DFT results

Si DB backed by three C atoms near the interface of SiO₂ with the polar faces of 4H-SiC, interface model 3, 0.6 Å into the 4H-SiC from interface 1, the Si face, (0001), of 4H-SiC against SiO2, total charge +1, reaction: Si-H + H on an anion → bare Si + H2 / HISS (remark: one path at one site in one model; the same calculation in HSE06 missed its lab check) / energy of the transition state relative to the neutral dangling bond alone, H2 in the gas and a hole at the valence edge of 4H-SiC: -1.45 eV / energy of the final state relative to the neutral dangling bond alone, H2 in the gas and a hole at the valence edge of 4H-SiC: -1.97 eV
threefold-coordinated Si atom with one dangling bond and three C neighbours, near the interface between Al₂O₃ and 4H-SiC(0001), 0.8 Å into the 4H-SiC from interface 1, the Si face, (0001), of 4H-SiC against Al2O3, total charge +1, reaction: Si-H + H in a bond of the channel → bare Si + H2 / r2SCAN (remark: one path at one site in one model; an end point may not be fully relaxed; more than one step, with one saddle converged; the same calculation in HSE06 missed its lab check) / energy of the transition state relative to the neutral dangling bond alone, H2 in the gas and a hole at the valence edge of 4H-SiC: -0.77 eV